At the GGA-PBEsol level, Ti3WNi2Al6 [P2/m] shows a mean distance from the W site to its 12 nearest neighbours of 2.760 Å.

At the r²SCAN level, ordered WSi0.5Ge0.5 [C2/m] shows a mean distance from the W site to its 12 nearest neighbours of 2.813 Å.

According to GGA-PBEsol, WMnB8 [P2/m] has a mean distance from the W site to its 12 nearest neighbours of 2.254 Å.

According to GGA-PBE, W2PtNi [C2/m] has a mean distance from the W site to its 12 nearest neighbours of 2.758 Å.